First-principles data

r2SCAN meta-GGA run on orthorhombic Al-Sc-Zr compound AlScZr2 in Pmm2 finished: volumetric mass density = 4.944 g/cm3, average nearest-neighbor distance ⟨dNN⟩ = 3.041 Å, lattice parameter a = 3.185 Å, cell parameter along the b axis = 4.116 Å, cell parameter along the c axis = 6.518 Å, average Al-site bond length (12 nearest neighbors) = 3.092 Å
r2SCAN meta-GGA run on cubic Co-Cu-In compound CoCu4In in F-43m (remark: not the ground state; doubtful) finished: VRH shear modulus G = 11.42 GPa, polycrystalline Young's modulus (Hill) = 33.30 GPa, elastic stiffness constant C11 = 162.1 GPa, elastic stiffness constant C12 = 117.0 GPa, elastic stiffness constant C44 = 6.98 GPa, VRH Poisson's ratio = 0.458